First-principles data

Ti-doped polar orthorhombic ZrO₂ (Pca2₁) with Ti on 12.5% of cation sites, -2% biaxially strained (111) film, disorder represented by a single Zr₂₈Ti₄O₆₄ SQS, concerted polarization flip via Pbcm as the oxygens pass between cations from one side of their plane to the other by r2SCAN+rVV10 -> V‡ per cation site 32.01 Å^3, calculated VBM–CBM gap (at the transition state) 3.48 eV
zinc-blende GaAs (F4̄3m, #216), complex formed by an oxygen substitutional on arsenic and a boron substitutional on gallium, charge 0, spin 1/2, about C3v symmetry, nucleus: O with 3 Ga at 1.99 Å, part of the defect, 3.58 Å from the atom with the most spin by HSE06 hybrid DFT (remark: this charge is never the stable one) -> principal component of A(¹⁷O) with the smallest absolute value -34.8 MHz, intermediate-magnitude principal value of the ¹⁷O hyperfine tensor -34.8 MHz, principal component of A(¹⁷O) with the largest absolute value -38.5 MHz, core-polarization contribution to the ¹⁷O isotropic hyperfine coupling constant 0.01 MHz